formula & space group & case & experimental value & theory & remark & result \\
\hline
LiBa3N & P63/mmc & - & - & DFT-r2SCAN & - & DOS near EF (about ±0.4 eV) 0.752 states/eV per atom \\
β-InSe & P63/mmc & sheet, 2 layers & - & optB86b-vdW & - & IP 5.82 eV \\
PdSe (palladium monoselenide) & #194 & - & - & PET-MAD-S 1.6 (machine-learned potential) & - & formation energy -0.30 eV atom⁻¹ \\
AgPtAu & #15 & - & - & EAM (force field) & - & volume per atom 15.8 Å³ per atom \\
InAlPAs (010) & #6 & d_slab = 14.3 Å & - & PBE0@PBE & - & calculated direct gap Eg,dir 2.607 eV \\
NaCl-type sodium bromide & - & - & bulk modulus = 19.9 GPa (NaCl structure, 298 K, adiabatic) & DFT-PBE & - & bulk elastic modulus 20 GPa \\
GaAl2Sb3 & P3m1 & (11-20) surface, 8.7 Å film & - & DFT-PBEsol & - & ⟨dNN⟩ 2.647 Å; film thickness (nucleus to nucleus) 7.141 Å; shortest interatomic distance 2.627 Å \\
tetragonal LiH₂N & - & neutral Li vacancy (4-fold site), relative to the pure elements, supercell of 32 atoms & - & WC & doubtful: it includes the strain energy of another functional's geometry & E_f 3.57 eV \\
RbLiSe & #129 & Pt on the Li site, 1 of 8 replaced & - & DFT-PBEsol & - & cell spin magnetic moment 1 Bohr magnetons; maximum site-projected spin moment 0.432 Bohr magnetons \\
Sb₄SSeTe₄ & #12 & - & - & DFT-HSE06 & doubtful: the step to a band edge, which was taken from another method's bands, may not hold here & calculated band-gap energy 0.00 eV \\
ordered Hf₀.₅Ti₀.₅Cl₄ & #3 & Se on the Cl site (site 4 of 4), 1 of 24 replaced & - & PBE+D3(BJ) & - & lattice parameter a 6.078 Å; b 7.310 Å; length of lattice vector c 6.262 Å; average nearest-neighbor distance at the 2-coordinate dopant site 2.657 Å; ΔV/V (per-atom volumes) 0.143 % \\
Si₂CGe (112̄0) & #160 & d_slab = 8.3 Å & - & DFT (LDA) & - & DOS near EF (about ±0.2 eV) 0.295 states/eV per atom \\